[PBEsol] Fe2PBr (space group R-3m): theoretical band gap = 0.00 eV